{"compound": "TiSi2", "space_group": "Cmcm", "system": "interstitial C next to a vacancy of Ti", "method": "LAK + defect scattering theory", "remark": "not checked against measurements; only metastable, as the same atoms are lower as a pair", "direction-averaged residual resistivity per atomic percent in the dilute limit [μΩ cm per at.%]": 63.9}
{"compound": "a-SiO₂ slab with a surface OH concentration of 4.1 per nm²", "system": "reaction O-H* + O-Ti(OEt)3* → (O)2Ti(OEt)2* + EtOH (later ligand exchange; following O-H* + Ti(OEt)4 → O-Ti(OEt)3* + EtOH; the grafted Ti is bonded to one O of the surface), simulation cell of area 1.45 nm²", "method": "r2SCAN+rVV10", "remark": "may be largely strain; one patch of a glass that a learned potential made", "ZPE change from reactants to separated products [eV]": -0.04}
{"compound": "hexafluoroacetylacetone (enol) adsorbed on hydroxylated monoclinic HfO2(001), with 7.6 bridging OH per nm²", "system": "not dissociated, surface concentration 0.95E14 cm-2", "method": "r2SCAN+rVV10", "remark": "at best metastable, as a reacted form is lower in r2SCAN+rVV10", "distortion energy of the surface on adsorption [eV]": 1.85, "E_def(adsorbate) [eV]": 3.05, "adsorbate-slab interaction energy, excluding deformation energies [eV]": -6.09, "nonlocal dispersion contribution to the adsorption energy [eV]": -0.72}
{"compound": "5-atom Sb cluster on the Al(111) surface", "system": "most stable configuration found, no reaction with the surface", "method": "GGA-PBEsol", "remark": "the same calculation in r2SCAN+rVV10 missed its lab check; a cluster changed between flat and heaped in this method", "energy per atom to break the cluster up completely into isolated adatoms on the surface [eV]": -0.16, "detachment energy of one atom to an isolated adatom [eV]": -0.13, "Eb = (E_slab + n E_atom − E_cluster/slab)/n [eV]": 3.41, "fragmentation energy into adsorbed clusters of 3 and 2 atoms [eV]": -0.17}